Crystal & Symmetry & Case & Theory & Remark & Result \\
\hline
In5SbPAs3 & P1 & - & rSCAN & doubtful: it includes the strain energy of another functional's geometry & E_mix (ref. In₅P₂As₃ and In₅Sb₂As₃, both C2) 5.481 meV/atom \\
Pb₂O₃ (010) & P2₁/c, no. 14 & 5.8 Å film & DFT (LDA) & - & EA 4.7 eV \\
SnSiGe₂S₄Se₄ & Pm, no. 6 & - & optB88-vdW & doubtful: it includes the strain energy of another functional's geometry & E_mix (ref. SnGeS₂Se₂ and SiGeS₂Se₂, both P21/m) 15.96 meV/atom \\
LuScO₂Br₂ & P4mm, no. 99 & - & MACE-MPA-0+D3(BJ) (machine-learned potential) & - & volume 18 Å3/atom \\
GaAl5N6 & P31m & (10-10) surface, 9.4 Å film & DFT-PBE & - & EA 3.1 eV \\
CdHgZnTe₃ (112̄0) & P3m1, no. 156 & 9.0 Å film & MACE-MPA-0 (machine-learned potential) & - & E_surf 0.1 J/m2 \\
ZnSnSi2O7 & C2 & Ge substituting for Si, 1 in 6 & HSE06+D3(BJ) & - & theoretical max. energy gap near EF 4.831 eV; theoretical E_gap (HOMO-LUMO) 4.831 eV \\
ordered Ge₀.₅Si₀.₅O₂ (010) & Cmmm, no. 65 & 15.3 Å film & r²SCAN+rVV10 & - & EA 5.4 eV \\